Calculated properties

compound, case, method, remark, result
(110) facet of ZnF2, "ligand transfer F* + BBr3 → Br* + BFBr2, which hands Br to a top Zn atom (originally bonded to 5 F), cell area 1.65 nm²", r2SCAN+rVV10, -, Bader charge of the reacting Zn atom at the transition state 1.44 e; Bader charge of the reacting F atom at the transition state -0.88 e; Bader charge of the reacting B atom at the transition state 1.88 e; Bader charge of the reacting Br atom at the transition state -0.47 e
"hydroxylated wurtzite ZnO(10-10), with 3.0 terminal OH, 3.0 bridging OH and 3.0 H2O per nm²", "etch step *Zn + *OH + HF(g) + HF(g) → *Zn-F + HF(g) + H2O(g) (HF turning OH into H2O, with a second HF as the proton's relay), 1.34 nm² cell", r2SCAN+rVV10, the saddle covers only a later part of the step; charges from the smooth valence density, Bader charge of the reacting Zn atom at the transition state 1.34 e; Bader charge of the reacting O atom at the transition state -1.34 e